Calculated properties

Within DFT (PBEsol), the band of the Mo-F stretch of F bonded to Mo (2 modes per cell) at the reacting site before the step O-MoF5* + H2O → O-MoF4(OH)* + HF (earlier: MoF6 binds at O-H and loses F as HF) on hydroxylated α-Al2O3(0001) surface with 15.3 bridging OH groups per nm² (in-plane cell area of 1.4 nm²) is found to have a mean length of the stretching bonds of 1.858 Å.
Within r2SCAN with HSE06 band edges, interstitial Co (Co_i) in t-zirconium(IV) oxide (remark: a lower state may be missing; a further charge may be stable) is found to have a lowest stable charge of -1 e.
Within r2SCAN+rVV10, the reaction InBr* + 2 F* → In vacancy + InF2Br(g) at a top In atom (originally bonded to 3 O and 3 F) on fluorinated In2O3(111) surface of the bixbyite phase at a F coverage of 3.4 nm⁻² (surface area of 1.78 nm² per cell) (remark: not checked against measurements) is found to have a desorption energy of the etch product of 6.33 eV.
A surface Ru atom (bonded to 9 Ru, and to S of the adsorbate; level with the adsorbate-free surface's top heavy atom; one of 3 alike) beside reacted COS (split into CO (on Ru) and S (on Ru)) on clean (0001) surface of ruthenium (adsorption density 0.99 nm⁻²) was studied in RPBE ΔSCF on r2SCAN+rVV10 geometries (remark: its lab check passed, but had no case like this; other products may be lower), where its core-level Ru 3d5/2 binding energy (from the Fermi level, calibrated to one measured line) equals 279.75 eV and its core-level Ru 3d5/2 binding-energy shift (relative to the substrate's own line) equals -0.25 eV.
Within r2SCAN on HSE06 geometries, the F-vacancy pair (FO–VN) in sinoite (disilicon dinitride oxide) (charge -1, spin 1/2, about C1 symmetry, nucleus: N with 3 Si at 1.69 to 1.82 Å, 1.82 Å from the atom with the most spin) (remark: in a test radical the isotropic part was over 25% off the all-electron value) is found to have an isotropic ¹⁴N hyperfine coupling a of 29.4 MHz and an axial ¹⁴N hyperfine coupling b (A∥ = a + 2b) of 2.12 MHz.
The removal of one surface atom as AlO(g) on initially bare RuAl(110), after adsorbing 8.0 O per nm² (1.00 nm² cell) was studied in r2SCAN+rVV10 (remark: not checked against measurements; a rebuilt layer, which a real surface needn't reach; an upper bound; r2SCAN+rVV10's magnetism here may be an artefact), where its removal energy (at the easiest site found, with any ligands taken from the surface) equals 8.23 eV.
Fe_i diffusion in titanium disilicide (Fddd) (cell setting with a < b < c) was studied in r2SCAN meta-GGA, where its Bader charge of Fe (in the lowest state) equals -1.82 e, its magnetic moment of Fe (in the lowest state) equals 0.0 μB, its relaxation volume (in the lowest state) equals 16.7 Å³, its shortest Fe-Si distance (in the lowest state) equals 2.06 Å and its shortest Fe-Ti distance (in the lowest state) equals 2.49 Å.
An O atom (of a hydroxyl; neighbours Ga at 1.96 Å (which has 5 O), Zn at 2.15 Å (5 O), In at 2.63 Å (4 O); H at 0.965 Å; 0.97 Å from the defect) at interstitial H (charge -1; as a hydroxyl; nearest metals Ga at 2.5 Å, Zn at 2.7 Å, In at 3.0 Å, In at 3.2 Å and Zn at 3.6 Å) in a-InGaZnO4 was studied in HSE06 ΔSCF on r2SCAN geometries (remark: a learned potential made the glass; metals trap two of the electrons, and in HSE06 such forms are almost never as stable as charge +1; includes a lasting rearrangement of the glass; without the cell's charged background, about 0.2 eV higher per unit of positive charge), where its core-level O 1s binding-energy shift (relative to its element's mean in the defect-free film) equals 1.76 eV.
perovskite CaTiO3 ((001) film at 0% biaxial strain, space group Pnma, pseudocubic axes a ≤ b) was studied in r2SCAN+rVV10 (remark: not checked against measurements), where its lattice constant a equals 3.809 Å, its lattice constant b equals 3.809 Å, its lattice constant c equals 3.811 Å, its volume per formula unit equals 55.28 Å³, its mean bond angle at the anions that join octahedra equals 154.3 degrees and its largest deviation of a cell angle from 90° equals 0.9 degrees.
Within LAK on r2SCAN geometries, a Zn atom (neighbours O at 1.87, 1.96, 2.01 and 2.07 Å; nearest metal Ga at 2.76 Å; 3.25 Å from the defect) at interstitial H (charge 0; as H on metal; nearest metals Zn at 1.8 Å, Zn at 1.9 Å, Zn at 3.0 Å, Ga at 3.2 Å and Zn at 3.3 Å) in amorphous Ga-Zn oxide (Ga:Zn = 1:1) (remark: a learned potential made the glass; the structure isn't a minimum in HSE06; the isotropic part lacks core polarization; this form is never the stable one in HSE06) is found to have an isotropic ⁶⁷Zn hyperfine coupling of -5.7 MHz, a principal ⁶⁷Zn hyperfine value (smallest in size) of -4.4 MHz, a principal ⁶⁷Zn hyperfine value (middle in size) of -5.6 MHz and a principal ⁶⁷Zn hyperfine value (largest in size) of -7.0 MHz.
Within r2SCAN+rVV10, one H2 molecule in fluorine-doped silicate glass (SiOF) with 7 at% F (Si36F8O68 supercell) (lowest-energy site in one cell, centered 2.97 Å from the nearest atom of the pristine glass, shortest contact H–F 2.82 Å) (remark: not checked against measurements; the glass is a bond-switching model) is found to have a solution energy (from the free gas, negative if bound) of -0.12 eV and a zero-point correction to the solution energy of 0.04 eV.
Within r2SCAN+rVV10, Y-substituted AlN in the layered hexagonal phase, kept flat, with Y at 16.7% cation-site occupancy (film constrained in plane to the (0001) net of the wurtzite phase, equibiaxial strain -3%, alloy modeled by one Al40Y8N48 SQS) is found to have an effective coordination number of Al of 3.4, a mean bond length of Al of 1.833 Å, an effective coordination number of Y of 3.9, a mean bond length of Y of 2.203 Å, an effective coordination number of N of 3.1 and a mean bond length of N of 1.845 Å.
Si on Hf's site in monoclinic HfO2 (P21/c) (charge -1, spin 1/2, about C1 symmetry, nucleus: O with 3 Hf at 2.05 to 2.15 Å, 2.74 Å from the atom with the most spin) was studied in HSE06 hybrid DFT, where its principal ¹⁷O hyperfine value (smallest in size) equals -26.9 MHz, its principal ¹⁷O hyperfine value (middle in size) equals -27.1 MHz, its principal ¹⁷O hyperfine value (largest in size) equals -35.9 MHz and its core-polarization part of the isotropic ¹⁷O hyperfine coupling equals 1.66 MHz.
the gas-phase reaction AlH(CH3)2 → Al(CH2)(CH3) + H2 was studied in transition-state theory on CCSD(T)//PBE0-D3(BJ) with Lindemann falloff (remark: the same calculation in ωB97M-V missed its lab check on main-group rates), where its log10 of the rate constant in s⁻¹ (300 °C, in 100 Pa of N2) equals -13.4.
A substitutional P impurity at the Si site (PSi) in rhodium monosilicide (Pnma) was studied in RPBE + defect scattering theory (remark: not checked against measurements; only the initial slope, as a whole at.% may add far less; may not be converged with the cell's size), where its residual resistivity in the dilute limit (averaged over directions) equals 22.0 μΩ cm per at.%.
Within HSE06+rVV10 on r2SCAN+rVV10 geometries, lone Y atom on a substrate-free pristine 1T-TiS2 single layer (remark: not checked against measurements) is found to have a barrier to pass through the sheet from where it lands of 3.01 eV.